| crystal | method | remark | high-frequency relative permittivity ε∞ of the film normal to the interface |
|---|---|---|---|
| P42/nmc ZrO2(001) on Im-3m Ta(100) | r2SCAN+rVV10 | this method missed its lab check | 4.70 |